DFT results

a free-standing (100) film of 6 cation layers cut from antipolar orthorhombic (Pbca) HfO2 (indexed on a 10.0 × 5.2 × 5.0 Å cell, with 1 × (O added as a peroxide) on each face per 26 Å² cell) was studied in r2SCAN+rVV10 (remark: not checked against measurements), where its mean bond length of O bound to 2 cations (at the surface) equals 2.03 Å, its mean Bader charge of O bound to 2 cations (at the surface) equals -1.25 e, its mean bond length of O bound to 3 cations (at the surface) equals 2.09 Å, its mean Bader charge of O bound to 3 cations (at the surface) equals -1.31 e, its mean bond length of O bound to 4 cations (at the surface) equals 2.19 Å and its mean Bader charge of O bound to 4 cations (at the surface) equals -1.34 e. Within r2SCAN+rVV10, an M-phase (P21/c) ZrO$_2$ ($\bar{1}$01) film with 8 layers of metal ions and vacuum on both sides (at +3% biaxial strain, bare) (remark: not checked against measurements) is found to have a mean bond length of O bound to 2 cations (at the surface) of 2.02 Å, a mean Bader charge of O bound to 2 cations (at the surface) of -1.31 e, a mean bond length of O bound to 3 cations (at the surface) of 2.13 Å and a mean Bader charge of O bound to 3 cations (at the surface) of -1.31 e. an M-phase (P21/c) Hf$_{0.5}$Zr$_{0.5}$O$_2$ (110) film with 8 layers of metal ions and vacuum on both sides (Hf and Zr in alternate planes, 1×2 cell, bare) was studied in r2SCAN+rVV10 (remark: not checked against measurements), where its mean bond length of O bound to 2 cations (at the face with the higher vacuum level) equals 1.98 Å, its mean Bader charge of O bound to 2 cations (at the face with the higher vacuum level) equals -1.25 e, its mean bond length of O bound to 3 cations (at the face with the higher vacuum level) equals 2.11 Å and its mean Bader charge of O bound to 3 cations (at the face with the higher vacuum level) equals -1.31 e. Within r2SCAN+rVV10, a substrate-free brookite-type TiO$_2$ film ((001) orientation, 6 cation layers) (indexed on a 9.2 × 5.4 × 5.1 Å cell, with 3 H2O taken up on each face per 50 Å² cell) (remark: not checked against measurements) is found to have a mean bond length of O bound to 2 cations (at the surface) of 1.83 Å, a mean Bader charge of O bound to 2 cations (at the surface) of -1.09 e, a mean bond length of O bound to 3 cations (at the surface) of 1.96 Å, a mean Bader charge of O bound to 3 cations (at the surface) of -1.18 e, a mean bond length of OH bound to 1 cation (at the surface) of 1.88 Å and a mean Bader charge of OH bound to 1 cation (at the surface) of -0.59 e.